Computed values

Calculations on a Mg atom occupying an In lattice site in bixbyite indium oxide (charge state -1, S6 symmetry) with HSE06 at r2SCAN's lattice yield a mean distance from Mg to 6 O neighbours (for the defect's Mg) of 2.156 Å.